low quartz (SiO₂), Hᵢ center, most stable geometry for each charge state by HSE (remark: it may have changed its form; not checked against measurements) → thermodynamic transition level ε(+1/-1) relative to the valence band maximum under +2% biaxial strain in the (001) plane 4.945 eV
monoclinic HfO2 in P21/c, interstitial Hf, in its lowest form at each charge by HSE (remark: the supercell may bias an open shell's anisotropy; it may have changed its form; not checked against measurements) → thermodynamic transition level ε(+3/+2) relative to the valence band maximum under +2% biaxial strain in the (001) plane 4.001 eV